MgGeO2 (space group Cmc21)
functional: HSE06@PBE
theoretical lowest direct bandgap: 3.359 eV